First-principles data

| Crystal | Symmetry | System | Theory | Remark | Result |
|---|---|---|---|---|---|
| La2YMg | Pmmm | - | HSE06 | doubtful: it includes the strain energy of another functional's geometry | formation energy -0.03 eV per atom |
| Ge2MnSe4 | R-3m | at 1 GPa | r2SCAN+rVV10 | - | lattice constant a 3.693 Å; lattice constant c 38.06 Å; density 5.719 g/cm³; mean distance to the nearest neighbour 2.549 Å; shortest distance from Ge to its first shell of neighbours 2.540 Å; longest distance from Ge to its first shell of neighbours 2.540 Å |